First-principles data

Crystal, Space group, System, Method, Remark, Result
HfRuPdGa, No. 119, -, r2SCAN meta-GGA, -, V/N 15.6 Å³ per atom
HfTi2GeO8, No. 35, -, DFT (PBEsol), -, V/N 10.7 Å³ per atom
Cr3Si-type Nb3Sb, -, P = 2 GPa, DFT (PBEsol), -, bulk modulus K 197 GPa
CdSiN2, I-42d, "+2.4% biaxial strain in the (001) plane, other dimensions held", PET-MAD-S 1.6+D3(BJ) (machine-learned potential), -, E_strain 17.90 meV per atom; avg. in-plane stress (+ = tension) 9.732 GPa
ZrTi4NbN6, No. 156, -, DFT (PBEsol), without LO-TO splitting, highest-frequency Γ mode without LO–TO splitting 594 cm⁻¹
ScAl3Ga2N6, No. 156, -, HSE06 hybrid DFT, -, calculated minimum direct band gap 4.336 eV
Cs4Na2Li2TeSe3, No. 42, -, r2SCAN meta-GGA, -, electron effective mass 0.28 m0
Zn2Cd2SeS3, No. 1, -, r2SCAN meta-GGA, without LO-TO splitting, highest-frequency Γ mode without LO–TO splitting 331 cm⁻¹